Simulation summary

Crystal & Space group & System & Theory & Remark & Result & observed \\
\hline
MgSc7 intermetallic & P-6m2 & -1.2% (0001) biaxial strain & PET-OMat-S (machine-learned potential) & - & elastic strain energy 2.173 meV atom⁻¹; avg. in-plane stress (+ = tension) -1.211 GPa & - \\
niobium zirconium oxide (NbZr2O6) & P-3m1 & - & vdW-DF-cx & - & density of states within about 0.2 eV of the Fermi energy 0.665 states/eV per atom & - \\
silver gold iodide (Ag2AuI3) & P-3m1 & - & PW91 & - & calculated band gap 0.00 eV & - \\
copper manganese tin oxide (Cu2MnSnO4) & I-42m & - & PBE & - & maximum local spin moment 4.201 μB & - \\
cobalt telluride (Co3Te4) & Fd-3m & +3% biaxial strain parallel to (001), zero out-of-plane strain & r2SCAN & - & density of states within about 0.4 eV of the Fermi energy 0.619 states/eV per atom; spin polarization around the Fermi energy -35.62 %; maximum local spin moment 1.717 μB & - \\
BCT-zinc oxide & - & +3% (001) biaxial strain & vdW-DF-cx & - & reciprocal of the direction-averaged inverse hole effective mass 0.421 m0; elastic strain energy 9.155 meV atom⁻¹; avg. in-plane stress (+ = tension) 3.728 GPa & unstrained ZnO (wurtzite, P63mc): hole mass = 0.59 m_e \\
CoNi3Ge4 & Pm & -2.4% biaxial strain in the (001) plane & PET-OMat-S (machine-learned potential) & - & volume per atom 13.3 Å^3/atom & - \\
Fe2PtNi9 intermetallic & Cmmm & -0.8% uniaxial strain parallel to [100] & EAM (force field) & - & volume per atom 11.1 Å^3/atom & - \\
CdCl2-type manganese(II) chloride & - & - & rev-vdW-DF2 & not the ground state; without LO-TO splitting & maximum zone-center phonon frequency (no LO-TO splitting) 246 1/cm & highest zone-centre phonon = 234.5 cm⁻¹ (298 K, A1g mode, Raman) \\
mercury zinc bromide (HgZnBr4) & - & two-dimensional crystal & PBEsol & - & electron affinity χ 4.67 eV & - \\
TiSi6C7 & R3m & +0.75% uniaxial strain parallel to [0001] & GFN1-xTB (tight binding) & - & volume per atom 11.3 Å^3/atom & - \\
thallium sodium oxide (TlNaO) & P4/nmm & - & r²SCAN+rVV10 & - & density of states within about 0.2 eV of the Fermi energy 0.304 states/eV per atom & - \\
barium zirconium tin oxide (Ba4Zr3SnO12) & P4/mmm & +1% (001) biaxial strain & PBEsol & - & volume per atom 14.7 Å^3/atom & - \\
zirconium tantalum carbide (ZrTaC2) & R-3m & - & PBEsol & without LO-TO splitting & maximum zone-center phonon frequency (no LO-TO splitting) 696 1/cm & - \\
Ir6AgNi & P-6m2 & - & LDA (VWN) & - & magnetic moment 0.00 μ_B/atom & - \\
BaCd4La intermetallic & F-43m & -1.5% uniaxial strain parallel to [001] & PBEsol & - & volume per atom 26.5 Å^3/atom & - \\
Zr7C3N4 & C2/m & - & MACE-MPA-0 (machine-learned potential) & - & lowest optical-branch frequency at the BZ center (negative for an imaginary mode) 125.9 1/cm & - \\
lanthanum bismuth aluminum oxide (LaBi2AlO6) & R3 & - & PBEsol & - & calculated density 7.970 g cm⁻³; average nearest-neighbor distance 2.072 Å; unit-cell parameter a 5.831 Å; cell length c 14.43 Å; average nearest-neighbor distance at the 6-coordinate La site 2.391 Å & - \\
CuGa4 & Im-3m & - & LDA & - & density of states within about 0.4 eV of the Fermi energy 0.394 states/eV per atom & - \\
titanium orthosilicate & P2 & -3.6% uniaxial strain parallel to [010] & r2SCAN & doubtful & electron band mass 2.00 m0 & - \\
Si5Ge4Sn & R3m & +1.6% biaxial strain parallel to (0001), zero out-of-plane strain & PET-OMAD-S (machine-learned potential) & - & elastic strain energy 5.961 meV atom⁻¹; avg. in-plane stress (+ = tension) 2.587 GPa & - \\
hcp ruthenium & - & -1% (0001) biaxial strain & PBEsol & without LO-TO splitting & maximum zone-center phonon frequency (no LO-TO splitting) 264 1/cm & - \\
tungsten molybdenum sulfide (WMo3S8) & P-6m2 & - & PBE+D3(BJ) & - & unit-cell parameter a 3.151 Å; cell length c 24.21 Å; calculated density 5.811 g cm⁻³; average nearest-neighbor distance 2.402 Å; shortest Mo nearest-neighbour distance 2.400 Å; longest Mo bond length in the first coordination shell 2.400 Å & - \\
gold gallium oxide (AuGaO2) & P4mm & - & vdW-DF-C09 & - & volume per atom 13.6 Å^3/atom & - \\
NaLiTaNbO6 & R3 & - & MACE-MPA-0 (machine-learned potential) & without LO-TO splitting & maximum zone-center phonon frequency (no LO-TO splitting) 896 1/cm & - \\
Mg2GeO4 & Fd-3m & -1% biaxial strain in the (110) plane & PBEsol & - & lowest optical-branch frequency at the BZ center (negative for an imaginary mode) 203.6 1/cm; average electronic part of the relative permittivity 3.364; static refractive index n(0) averaged over directions 1.834 & unstrained Mg2GeO4 (spinel, Fd-3m): refractive index = 1.768 (at 589 nm) \\
gallium(III) telluride & R-3m & - & r2SCAN & - & density of states within about 0.2 eV of the Fermi energy 0.276 states/eV per atom & - \\
Rh2Au2CTe & P4mm & - & rev-vdW-DF2 & - & calculated density 11.56 g cm⁻³; average nearest-neighbor distance 2.317 Å; unit-cell parameter a 3.680 Å; cell length c 7.843 Å; average distance from the Te site to its first coordination shell 2.545 Å & - \\
lanthanum nickel zinc oxide (La2NiZnO6) & R-3 & +3% uniaxial strain parallel to [0001] & PBEsol & doubtful & average electronic part of the relative permittivity 10.08; static refractive index n(0) averaged over directions 3.175 & - \\
Mg2AsI & R3m & -1.5% uniaxial strain parallel to [11-20] & GW (G0W0 from PBEsol) & - & calculated band gap 1.54 eV & - \\
rock salt lead selenide & Fm-3m & -2% (001) biaxial strain & PBE+rVV10L & without LO-TO splitting & maximum zone-center phonon frequency (no LO-TO splitting) 72 1/cm & unstrained PbSe (NaCl type, Fm-3m): zone-centre TO phonon = 44 cm⁻¹ (77 K) \\
lead metasilicate & Pm-3m & +1.6% biaxial strain parallel to (111), zero out-of-plane strain & PBE+SOC & - & calculated direct band gap 2.625 eV & - \\